{"formula": "Nb2WCo4Ag", "sg": "Pmmm", "case": "+1.5% uniaxial strain along [100]", "xc": "PBEsol", "theoretical bandgap [eV]": 0.00}
{"formula": "ReCl6", "sg": "P-31m, #162", "case": "(0001) biaxial strain, ε = -2%", "xc": "r2SCAN+rVV10", "lattice parameter a [Å]": 5.802, "lattice constant c [Å]": 5.467, "density ρ [g/cm^3]": 4.155, "average distance from each atom to its closest neighbor [Å]": 2.281, "shortest Re–neighbor distance in the first coordination shell [Å]": 2.281, "distance from Re to its farthest first-shell neighbor [Å]": 2.281}
{"formula": "Ti2ReS3Se3", "sg": "Cm, #8", "case": "keeping the Hf2ReS3Se3 lattice", "xc": "HSE06", "theoretical bandgap [eV]": 0.00}
{"formula": "WNb10", "sg": "C2/m, #12", "case": "keeping the WMo10 lattice", "xc": "HSE06", "theoretical bandgap [eV]": 0.00}
{"formula": "RhCu2", "sg": "Cmcm, #63", "case": "keeping the NiCu2 lattice", "xc": "PBEsol", "Debye characteristic temperature from elastic data [K]": 417.1}
{"formula": "ZnMoO3", "sg": "R-3, #148", "xc": "PBEsol", "V/N [A^3/atom]": 10.6}
{"formula": "FeNi5", "sg": "P-62m, #189", "xc": "PBEsol+SOC", "density of states within about 0.2 eV of the Fermi energy [states/eV per atom]": 1.056, "largest single-site spin moment (m_max) [μB]": 2.700, "largest orbital moment magnitude on any atom [μB]": 0.046}
{"formula": "C4H16Cl6N2Pt", "sg": "Immm", "xc": "evGW@r2SCAN", "theoretical bandgap [eV]": 5.89}